crystal & space group & functional & electron effective mass [m_e] \\
\hline
ZrSiO$_{4}$ & F$\bar{4}$3m, No. 216 & DFT-LDA & 0.55 \\